First-principles data

crystal; space group; functional; CIELAB lightness L*; CIELAB a*; b* value; C* (CIELAB color)
Y2Pd3Al; P63/mmc, No. 194; DFT (r2SCAN); 81; 1; 3; 3
Ni3P; Pnma, No. 62; DFT (r2SCAN); 78; 1; 12; 12
PdPt2Se4; Fd-3m, No. 227; DFT (r2SCAN); 79; -4; 11; 12
Zr5Rh4Pd; P4/mmm, No. 123; DFT (r2SCAN); 71; 11; 13; 17
CaZnGe; Pnma, No. 62; DFT (r2SCAN); 78; -2; -5; 5
Sr2RhGa2; C2/m, No. 12; DFT (r2SCAN); 79; 0.00; 4; 4
ordered HgSn0.5Si0.5As2; I-4, No. 82; r²SCAN+rVV10; 70; 4; -1; 4
Pd3PtAl3Ge; R3, No. 146; DFT (r2SCAN); 79; 1; 6; 6
Ag4SbTe; P4/mmm, No. 123; DFT (r2SCAN); 67; 3; -3; 5
Pd5ZnSe; P4/mmm, No. 123; DFT (r2SCAN); 83; 1; 3; 3
ScNbAl4; F-43m, No. 216; DFT (r2SCAN); 80; 1; 2; 2
Y5CSe4; I4/mmm; DFT (r2SCAN); 58; -1; 8; 8
ScNi4B; P6/mmm; DFT (r2SCAN); 84; -1; 4; 4
Ca2Cu3Ga6; P-62m, No. 189; DFT (r2SCAN); 82; 0.00; 5; 5
Sr3Pt2Bi4; C2/m; r²SCAN+rVV10; 73; 1; 4; 4
RuRhGa2; Fm-3m, No. 225; DFT (r2SCAN); 71; 0.00; -7; 7
AgIn; C2/m; DFT (r2SCAN); 90; 2; -1; 2
MgCu5Al2; I41/amd, No. 141; DFT (r2SCAN); 77; -7; -5; 8
LaMg2Ag; Cmcm, No. 63; DFT (r2SCAN); 86; 0.00; 1; 1
NiCoSe4; P2/m, No. 10; r²SCAN+rVV10; 79; -1; 3; 3
Y2NbRu2; Immm, No. 71; DFT (r2SCAN); 80; 2; 0.00; 2
LaPd8Pt4; I4/mmm, No. 139; DFT (r2SCAN); 81; 2; 1; 3
AgMnOSe; P4/nmm, No. 129; DFT (r2SCAN); 46; -6; -15; 16
Sr5Nb5O17; Pnnm, No. 58; DFT (r2SCAN); 40; -1; -6; 6